Calculated properties

tin oxide (SnO₂) [P4₂/nmc, no. 137]; DFT-PBEsol (remark: doubtful: two programs disagree under PBEsol); mh* (harmonic average over directions): 1.060 mₑ
Sn3HfF10 [Pmmm]; DFT-PBE (remark: doubtful); mh* (harmonic average over directions): 2.117 mₑ
HgPSe₃ [C2/m, no. 12]; vdW-DF-cx (remark: doubtful: the gap is so narrow that the bands may be inverted); mh* (harmonic average over directions): 0.603 mₑ
Ca3SbPO8 [R3m], on the lattice of Ca3AsPO8; DFT-PBEsol (remark: doubtful); mh* (harmonic average over directions): 2.008 mₑ
magnesium cobalt oxide (MgCo₂O₃) [Cmc2₁, no. 36]; DFT-r2SCAN; mh* (harmonic average over directions): 1.754 mₑ; maximum atom-resolved spin moment: 2.630 μB
ZrSiC2 [P3m1]; DFT-PBE; mh* (harmonic average over directions): 0.635 mₑ
Sn3Ge3N8 [Pm], -2.25% biaxial strain in the (001) plane, other dimensions held; DFT-PBEsol (remark: doubtful); mh* (harmonic average over directions): 1.738 mₑ; energy difference ΔE with respect to the unstrained lattice: 11.53 meV atom⁻¹
ordered Ba₀.₅Sr₀.₅TiO₃ [P4/mmm, no. 123], 6 GPa; DFT-PBE (remark: doubtful); mh* (harmonic average over directions): 1.139 mₑ
ordered Cd₀.₅Zn₀.₅Te [P3m1, no. 156]; DFT-PBEsol; mh* (harmonic average over directions): 0.159 mₑ
CuGaCl4 [Cmmm], at 4 GPa; MS2 (remark: doubtful); mh* (harmonic average over directions): 2.219 mₑ
dwornikite (H₂NiSO₅), +2% axial strain along [001] at fixed cross-section; DFT-PBE (remark: doubtful); mh* (harmonic average over directions): 4.629 mₑ
wurtzite GaP, biaxially strained by -1.5% in the (0001) plane, cell otherwise fixed; RPBE; mh* (harmonic average over directions): 0.261 mₑ [expt.: unstrained GaP (F-43m): hole mass = 0.5 m_e (298 K)]
magnesium hafnium oxide (MgHf₂O₅) [Cmcm, no. 63], +2.25% [001] uniaxial strain; DFT-PBE (remark: doubtful); mh* (harmonic average over directions): 1.134 mₑ
WMoS2Te2, sheet, +1.2% biaxial strain in its plane; rev-vdW-DF2 (remark: doubtful); mh* (harmonic average over directions): 0.541 mₑ
TiO2 [P3221], +0.75% biaxial strain in the (0001) plane; DFT-PBEsol (remark: doubtful); mh* (harmonic average over directions): 1.708 mₑ [expt.: unstrained TiO2 (anatase, I41/amd): hole mass = 0.8 m_e]
W3MoS8 [Imm2], +0.8% biaxial strain in the (010) plane; PBE+D3(BJ); mh* (harmonic average over directions): 0.633 mₑ; energy difference ΔE with respect to the unstrained lattice: 1.880 meV atom⁻¹; average in-plane stress (σxx + σyy)/2 (tensile > 0): 2.313 GPa
ScIn3O6 [R3]; DFT-PBEsol (remark: doubtful); mh* (harmonic average over directions): 1.905 mₑ
cadmium zinc titanium selenide (CdZnTiSe₄) [I4̄, no. 82], biaxially strained by +3% in the (001) plane, cell otherwise fixed; DFT-PBEsol; mh* (harmonic average over directions): 1.035 mₑ; energy difference ΔE with respect to the unstrained lattice: 9.222 meV atom⁻¹; average in-plane stress (σxx + σyy)/2 (tensile > 0): 2.000 GPa
K₄GeCS₆ [P6̄2m, no. 189]; DFT-PBE (remark: doubtful); mh* (harmonic average over directions): 3.418 mₑ
Cs3NbO8 [I-42m]; DFT-PBE (remark: doubtful); mh* (harmonic average over directions): 4.938 mₑ
potassium lanthanum hafnium oxide (KLaHf₂O₆) [Fm3̄m, no. 225]; DFT-r2SCAN (remark: doubtful); mh* (harmonic average over directions): 1.392 mₑ
barium strontium titanium oxide (BaSr₂Ti₃O₉) [P3̄m1, no. 164], +0.5% isotropic strain within the (0001) plane; DFT-r2SCAN (remark: doubtful); mh* (harmonic average over directions): 1.173 mₑ
yttrium tantalum oxide (Y₃TaO₇) [Cmcm, no. 63], 4 GPa; optB88-vdW; mh* (harmonic average over directions): 1.764 mₑ
β-Si₃N₄, +0.75% shear, axes [112̄0] and [11̄00]; PBE+D3; mh* (harmonic average over directions): 1.006 mₑ; energy difference ΔE with respect to the unstrained lattice: 0.205 meV atom⁻¹; shearing stress (τ): 0.788 GPa